Computed values

With DFT (PBEsol), we obtain for the band of the torsion of OH bonded to Hf (mixed with the motion of the slab's own bonds; one mode per cell) at the reacting site before the step O-H* + SiCl4 → O-SiCl3* + HCl on hydroxylated m-HfO2(-111) with 2.3 terminal and 2.3 bridging OH groups per nm² (1.3 nm² surface cell) (remark: not checked against measurements; less sure, as it couples to atoms that were held) an IR intensity per cell with the field normal to the surface of 29 km/mol.
With rev-vdW-DF2, we obtain for *CH3CH2CH2CH3 → *CH3CH2CH2CH2 + *H over Rh(100) a C-H separation at the saddle point for the dissociating bond of 1.56 Å, an abs(ν_imag) at the TS, rigid slab of 756 cm⁻¹, a q_Bader(ads) at the TS of -0.02 e and a zero-point energy correction to the forward activation energy of -0.14 eV.
With CCSD(T)//ωB97X-D3(BJ), we obtain for the gas-phase dissociative ionization e⁻ + 4-MeOC6H4NH2 → C6H6N (SMILES Nc1cc[c]cc1) + OCH3⁺ (rearranged) + 2 e⁻ (parent molecule: 4-methoxyaniline) a minimum energy thermochemically required for the reaction at 0 K of 11.46 eV.
With transition-state theory with Eckart tunneling on r²SCAN-D4//ωB97X-D3(BJ), we obtain for the reaction of SiH2Cl2 with HBr to form SiH2BrCl and HCl in the gas phase (remark: the same calculation in ωB97M-V missed its lab check on rates) a log10 of the bimolecular rate constant in cm³/(molecule·s) at 100 °C (high-pressure limit) of -31.5, a log10 of the bimolecular rate constant in cm³/(molecule·s) at 200 °C (high-pressure limit) of -27.5, a log10 of the bimolecular rate constant in cm³/(molecule·s) at 300 °C (high-pressure limit) of -24.9 and a log10 of the bimolecular rate constant in cm³/(molecule·s) at 400 °C (high-pressure limit) of -23.1.
With ωB97M-V/SMD//B3LYP-D4, we obtain for the first transition state in the aqueous cleavage of the Sn-O bond of Sn(OH)3-OSn(OH)3 (a cluster model of SnO2) by HF with H3O⁺ (3 further explicit waters, etchant at 1 mol/L, its parts already together, a path on which the metal first binds the new group; at this point: Sn-F forms and 2 H transfers) a Sn-O Wiberg bond order (bond to the leaving group) of 0.38, an IAO charge on the central Sn atom of 1.98 e, an IAO charge on the leaving O of -0.84 e and a Wiberg bond index of the forming Sn–F bond of 0.04.
Calculations on the etch step *Ga + *SbH2 + HBr(g) → *Ga-Br + SbH3(g) (HBr turning SbH2 into SbH3; once the site has reacted with 2 HBr) on clean GaSb(110) (cell area 1.58 nm²) with r²SCAN+rVV10 yield a change in outward dipole moment per cell after the reaction step and removal of any gaseous product, relative to the surface before the step of -0.27 e Å.
With LAK with a full core hole on r²SCAN geometries, we obtain for the O atom (of those within 4 Å) whose 1s level changes most at an O vacancy (charge 0) in a-In-Zn-O (cation ratio In:Zn = 1:3) (remark: such values missed their lab check; a learned potential made the glass; most sites may ionize in a larger cell; some sites aren't minima in HSE06; some sites include a lasting rearrangement of the glass) a mean O K-edge onset energy of the 11 sites coordinated by 1 In and 3 Zn (at a cross section of 0.25 Mb, 1 eV broadening, aligned to the experimental ZnO peak) of 531.45 eV, an arithmetic mean of the oxygen K-edge onsets of the 7 sites whose bonding environment is 4 Zn (defined at 0.25 Mb, 1 eV spectral broadening, energy axis calibrated with the measured ZnO peak) of 531.85 eV, a site-averaged O K-edge XANES centroid (27 sites, range 528–548 eV, broadening 1 eV, aligned to the experimental ZnO peak) of 538.46 eV, a min E_centroid across 27 sites for O K-edge XAS (528–548 eV, 1 eV broadening, calibrated on the measured ZnO peak) of 537.86 eV, a normalized first moment of the O K-edge XAS over 528–548 eV (1 eV broadening, energy axis aligned to the experimental ZnO peak, highest of 27 sites) of 539.03 eV and a 1σ of the O K-edge XANES centroid (N = 27 sites) of 0.29 eV.
With LAK on r²SCAN geometries, we obtain for a Ga atom (bonded to 4 O; 3.11 Å from the defect) at interstitial H (charge +1; as a hydroxyl; nearest metals Ga at 2.3 Å, Zn at 2.4 Å, Zn at 2.4 Å, Ga at 2.7 Å and Ga at 3.0 Å) in amorphous In-Ga-Zn oxide (In:Ga:Zn = 1:4:1) (remark: such values missed their lab check; a learned potential made the glass) a ⁷¹Ga C_Q of -12.4 MHz.